First-principles data

amorphous indium-gallium oxide (1:2 In:Ga), O atom (bonded to 2 In and 1 Ga; 3.77 Å from the defect) at an O vacancy (charge 0; the missing O was bonded to 2 In and 1 Ga; nearest metals In at 1.8 Å, Ga at 1.8 Å, In at 2.5 Å, Ga at 3.6 Å and Ga at 3.6 Å) by DFT (r2SCAN) (remark: such values missed their lab check; a learned potential made the glass) -> electric quadrupole coupling constant C_Q of the O-17 nucleus 4.27 MHz, electric-field-gradient (EFG) asymmetry η 0.42
CH2C(CH)CH2 adsorbed on Al-terminated Ni2Al3(10-11) by optB88-vdW//rev-vdW-DF2 (remark: the same calculation in rev-vdW-DF2 missed its lab check) -> formation energy relative to CH₄(g) and H₂(g) 2.68 eV
a-InGaZnO (In:Ga:Zn = 3:1:2), O atom (neighbours Ga at 1.81 Å (which has 4 O), In at 2.07 Å (6 O), In at 2.14 Å (6 O)), pristine structure from quench run 6, 1 eV line broadening, absolute energy scale set by the measured peak of ZnO by r2SCAN with a full core hole (remark: such values missed their lab check; a learned potential made the glass) -> oxygen K-edge XAS onset (0.25 Mb cross-section threshold) 532.05 eV, center of mass of the O K-edge XAS spectrum between 528 and 548 eV 538.67 eV, oxygen K-edge absorption peak energy (1st of 3 peaks) 534.0 eV, O K-edge XAS peak position (peak 2 of 3) 535.8 eV, energy of the 3rd of 3 peaks in the O K-edge XAS spectrum 540.1 eV
hexagonal La₂O₃ (space group P3̄m1, trigonal), Ge–Al defect pair (Ge_La–Al_La), charge 0, spin 1/2, about C1 symmetry, nucleus: O with 5 La at 2.46 to 2.87 Å, 2.96 Å from the atom with the most spin by hybrid DFT (HSE06) (remark: this charge is never the stable one) -> ¹⁷O isotropic hyperfine coupling constant -18.7 MHz, axial component of the ¹⁷O hyperfine tensor, (A∥ − A_iso)/2 -7.47 MHz, quadrupolar coupling constant χ of oxygen-17 0.89 MHz, EFG asymmetry (Vxx − Vyy)/Vzz 0.39, spin density integrated over the atom's Voronoi cell 0.053 electrons, integrated s spin density inside the atomic PAW sphere 0.003 electrons